Within vdW-DF3-opt2, In4GaP5 (space group Imm2) (remark: doubtful: it includes the strain energy of another functional's geometry) is found to have a formation enthalpy of -0.2 eV atom⁻¹.
Hg2Cd3S2Te3 (space group Imm2) was studied in DFT-HSE06, where its formation enthalpy equals -0.5 eV atom⁻¹.
Within rVV10, W2CSe2 (space group R-3m) is found to have a formation enthalpy of -0.1 eV atom⁻¹.
In4GeBi2S (space group I-42m) was studied in SCAN (remark: doubtful: it includes the strain energy of another functional's geometry), where its formation enthalpy equals -0.2 eV atom⁻¹.